Calculated properties

* K2NiF4-type Ca2SiO4 (I4/mmm), V substituting for Si, 1 in 9: r2SCAN substitution energy 0.85 eV
* Cd₂Be₃MgSe₆ (P1): SCAN (remark: doubtful: it includes the strain energy of another functional's geometry) formation energy per atom -0.89 eV per atom
* 4H(a)-TaSe₂, P substitutional on Se (P_Se) (site 1 of 4), 1 out of 24: rVV10 N(E) within ~0.4 eV of E_F 0.688 states/eV per atom
* ScBr₂I (C2/m): vdW-DF-C09 calculated widest gap in the density of states around E_F 2.361 eV, calculated occupied-unoccupied gap 2.361 eV
* Cu₃Au₂Pt (C2/m): r2SCAN-L N(E) within ~0.4 eV of E_F 0.296 states/eV per atom
* In₂ScN₃ (Immm), neutral In vacancy (V_In), 30-atom supercell, elemental reference states: MS-B86bl (remark: doubtful: it includes the strain energy of another functional's geometry) formation enthalpy 4.10 eV
* Rb2AgCl7 (C2/m), (010) surface, 6.9 Å film: r2SCAN+D3(BJ)-ATM E_surf 0.20 J m⁻²
* spinel GeCu2O4 (I41/amd), P substituting for O, 1 in 16: r2SCAN length of lattice vector a 5.619 Å, unit-cell parameter c 10.17 Å, average nearest-neighbor distance at the 3-coordinate dopant site 2.188 Å, relative change in volume per atom 5.808 %
* K₅HBr₄ (I4/mmm), (110)-oriented surface, 13.0 Å thick film: PBEsol E_vac − E_CBM 1.38 eV
* InRh₃ (I4/mmm), (100)-oriented surface, 5.9 Å thick film: PBEsol work function 4.89 eV
* V3Co7 (C2/m), Cr substituting for V (next to 12 Co), 1 in 9: r2SCAN N(E) within ~0.4 eV of E_F 0.946 states/eV per atom
* BaMg2Ga6 (Immm), La substituting for Ba, 1 in 4: WC N(E) within ~0.4 eV of E_F 0.326 states/eV per atom